DFT results

At the GW (G0W0 from PBE) level, barium beryllium nitride (Ba2BeN2) (I4/mmm, No. 139) (+1.5% [100] uniaxial strain, lateral dimensions fixed) shows a calculated band gap E_g of 1.58 eV.

At the r2SCAN meta-GGA level, francium lutetium oxide (FrLuO2) (P63/mmc, No. 194) shows a calculated band gap E_g of 2.92 eV.

According to DFT (PBEsol), NbW4Mo (P-1) has a calculated band gap E_g of 0.00 eV.

According to GW (G0W0 from PBE), TiTaMnIr intermetallic (F-43m, No. 216) has a calculated band gap E_g of 0.00 eV.

At the HSE06 hybrid DFT level, Ag2HgGeSe2Te2 (Fmm2, No. 42) (uniaxially strained by +1.5% along [100]) shows a calculated band gap E_g of 0.40 eV.

At the r2SCAN meta-GGA level, scandium indium nitride (ScInN2) (Pmmn, No. 59) shows a calculated band gap E_g of 2.19 eV.

At the HSE06 hybrid DFT level, GeSi3 (P2/m, No. 10) ((010) plane strained biaxially by -1.5%, remaining dimensions unchanged) shows a calculated band gap E_g of 0.67 eV.

According to HSE06 hybrid DFT, magnesium niobium nitride (Mg2NbN3) (Cmcm, No. 63) has a calculated band gap E_g of 2.61 eV.

At the r2SCAN+D3(BJ)-ATM level, LaAsO4 (I41/a) shows a calculated band gap E_g of 4.98 eV.

According to r2SCAN0+SOC, Cd4S2SeTe (R3m, No. 160) has a calculated band gap E_g of 1.35 eV.

At the B3PW91 level, barium platinum hydride (Ba2PtH4) (I4/mmm, No. 139) shows a calculated band gap E_g of 2.83 eV.

At the vdW-DF-cx level, ZrGa2Al3 (P-4m2) shows a calculated band gap E_g of 0.00 eV.

According to DFT (PBEsol), barium vanadium oxide (Ba2VO4) (I4/mmm, No. 139) ((100)-plane biaxial strain: +2%) has a calculated band gap E_g of 0.00 eV.

According to SCAN0, half-Heusler ZrPdSn ((111) plane strained biaxially by +2%, remaining dimensions unchanged) has a calculated band gap E_g of 1.32 eV.

According to HSE06 hybrid DFT, YTaAs (I4/mmm) (+0.75% biaxial strain in the (001) plane) has a calculated band gap E_g of 0.00 eV.

According to SCAN0, SiTe2 (C2/c, No. 15) has a calculated band gap E_g of 1.74 eV.

According to r2SCAN meta-GGA, Y4Sc2C3 (C2/m) has a calculated band gap E_g of 0.00 eV.

According to CAM-B3LYP, cesium gold hydride (Cs2AuH5) (I4mm, No. 107) has a calculated band gap E_g of 5.05 eV.

At the PBEsol+DMFT level, hafnium titanium germanide (Hf3TiGe2) (Fmm2, No. 42) shows a calculated band gap E_g of 0.00 eV.

At the HSE06 hybrid DFT level, BaPtZnGa2 (I-4m2) shows a calculated band gap E_g of 0.00 eV.

According to DFT-LDA, yttrium scandium indium nitride (Y2ScInN4) (Cmmm, No. 65) ((001)-plane biaxial strain: +1.2%) has a calculated band gap E_g of 0.69 eV.

At the HSE06 hybrid DFT level, gadolinium nickel arsenide (GdNiAs) (P63/mmc, No. 194) (same cell size and shape as LaNiAs) shows a calculated band gap E_g of 0.00 eV.

At the DD-r2SCANH+SOC level, In4O4I3Br (Cm, No. 8) shows a calculated band gap E_g of 2.37 eV.

According to HISS, yttrium hafnium zirconium arsenide (Y4Hf3ZrAs4) (C2/m, No. 12) has a calculated band gap E_g of 0.00 eV.